| compound | space group | theory | density [g/cm³] | energy above competing phases [meV/atom] |
|---|---|---|---|---|
| TiMn8Sr5Ba4O27 | R3m | r2SCAN+U | 5.40 | 34 |